Compound & Symmetry & System & Method & Interstitial H donor level below the CBM (HSE06) [eV] & Deepest defect energy level above the VBM or below the CBM, whichever is closer (DFT-HSE06) [eV] & HSE06 defect formation energy of interstitial hydrogen in the +1 charge state (Fermi level at the VBM, H₂ gas reservoir) [eV] \\
\hline
TiSnO4 & P2/c & interstitial H & the study of a defect in HSE06 (with r²SCAN+rVV10's lattice and size correction) & 0.59 & 0.59 & -2.58 \\